{"formula": "monoclinic hafnia", "case": "Hf self-interstitial, charge +1, spin 1/2, about C1 symmetry, nucleus: O with 5 Hf at 2.15 to 2.47 Å and 1 O at 2.43 Å, 2.47 Å from the atom with the most spin", "xc": "PBEsol on HSE06 geometries", "isotropic ¹⁷O HFCC [MHz]": -16.4, "¹⁷O dipolar hyperfine coupling T (A∥ = a_iso + 2T) [MHz]": -1.60, "¹⁷O NQCC [MHz]": -2.16, "site spin magnetisation (Voronoi-cell integration) [electrons]": 0.018}
{"formula": "alpha-quartz SiO2", "sg": "P3221", "case": "vacancy of Si next to interstitial H, charge -2, spin 1/2, about C1 symmetry, nucleus: O with 1 H at 1.40 Å and 1 Si at 1.55 Å, 2.77 Å from the atom with the most spin", "xc": "r2SCAN on HSE06 geometries", "remark": "in a test radical the isotropic part was over 25% off the all-electron value", "isotropic ¹⁷O HFCC [MHz]": -7.93, "¹⁷O dipolar hyperfine coupling T (A∥ = a_iso + 2T) [MHz]": -4.60}
{"formula": "α-aluminum oxide", "sg": "R-3c, No. 167", "case": "substitutional Mg impurity at the Al site, charge 0, spin 1/2, about C1 symmetry, nucleus: O with 3 Al at 1.84 to 1.91 Å and 1 Mg at 2.10 Å, 2.68 Å from the atom with the most spin", "xc": "r2SCAN on HSE06 geometries", "remark": "in a test radical the isotropic part was over 25% off the all-electron value", "isotropic ¹⁷O HFCC [MHz]": -3.96, "¹⁷O dipolar hyperfine coupling T (A∥ = a_iso + 2T) [MHz]": -5.82}
{"formula": "IGZO", "sg": "P2/m, No. 10", "case": "In vacancy defect, Ga and Zn ordered in rows, charge 0, spin 1/2, on the In site with 6 O at a mean 2.19 Å, about C1 symmetry, nucleus: O with 1 O at 1.31 Å and 1 In at 2.41 Å, part of the defect and with the most spin", "xc": "HSE", "remark": "the state is in doubt", "isotropic ¹⁷O HFCC [MHz]": -49.3, "¹⁷O dipolar hyperfine coupling T (A∥ = a_iso + 2T) [MHz]": -87.5, "site spin magnetisation (Voronoi-cell integration) [electrons]": 0.499, "N_s↑ − N_s↓ in the atom's PAW sphere [electrons]": 0.009, "PAW-sphere p spin population of the atom [electrons]": 0.415}
{"formula": "wurtzite zinc oxide", "case": "substitutional N impurity at the O site, charge +1, spin 1, about C1 symmetry, nucleus: O with 4 Zn at 1.96 to 1.99 Å, 3.15 Å from the atom with the most spin", "xc": "DD-PBE0 on HSE06 geometries", "remark": "this charge is never the stable one", "isotropic ¹⁷O HFCC [MHz]": -2.79, "¹⁷O dipolar hyperfine coupling T (A∥ = a_iso + 2T) [MHz]": -3.64, "¹⁷O NQCC [MHz]": -0.82, "site spin magnetisation (Voronoi-cell integration) [electrons]": 0.038}